According to ωB97X-D3(BJ), gaseous Cu(OMe)2⁺ (triplet, cation of: dimethoxocopper) (remark: a ground state's spin is unsure) has an E_ZPE of 2.141 eV.
At the r2SCAN level, lutetium antisite on the silicon site paired with silicon interstitial in LuSi [Cmcm] (most stable of the geometries considered) shows a relaxation volume V_rel calculated with a supercell of 96 lattice sites of 36.0 Å^3, a net atomic charge of antisite Lu from Bader analysis of 0.65 e and a QTAIM charge of the Si interstitial atom of -1.34 e.
According to transition-state theory on optB88-vdW//r²SCAN+rVV10, tetrakis(tert-butoxo)hafnium adsorbed on a full inhibitor layer of acetic acid (bound by AcOH + NH2* → C2H3O2* + NH3; 4.3 per nm²) on amorphous Si3N4 with 4.3 NH2 and 4.3 NH per nm² (1.16 nm² cell) (remark: not checked against measurements; crowded by its periodic images; one patch of a glass that a learned potential made; the slab has a lower form; with estimated vibrations) has a kB T² d ln k_des/dT for molecular desorption at 250 °C of 1.22 eV, a log10[k_des,mol (s⁻¹)] at 150 °C of 6.2, a log10[k_des,mol (s⁻¹)] at 250 °C of 9.0 and a log10[k_des,mol (s⁻¹)] at 350 °C of 10.9.
At the harmonic transition-state theory on rev-vdW-DF2 level, the reaction CH3CH* → CH2CH* + H* on Ni-terminated δ-Ni2Si(100) (axes b < a < c) (remark: this method missed its lab check on barriers) shows a log10(k1/s⁻¹), forward step, T = 200 °C of 10.3, a log10(k1/s⁻¹), forward step, T = 300 °C of 10.7, a log10(k1/s⁻¹), forward step, T = 400 °C of 11.0 and a log10 of the reverse reaction rate per site in s⁻¹ at unit coverages and 300 °C of 9.7.